lanthanum telluride (LaTe₃) [Cmcm, no. 63] by PBEsol => resistivity of a square wire of width 8 nm at room temperature 38.2 uOhm cm
Cs2Li2SnO4 [P-1], temperature: 300 by r2SCAN => c-axis lattice thermal conductivity at room temperature from the Boltzmann transport equation with r2SCAN 0.76 W/(m·K)
pyrochlore Y2Ti2O7 [Fd-3m] by r2SCAN => static dielectric constant κ 216
Ba₂Pd intermetallic [I4₁/amd, no. 141] by r2SCAN => calculated electronic band gap 0.0 eV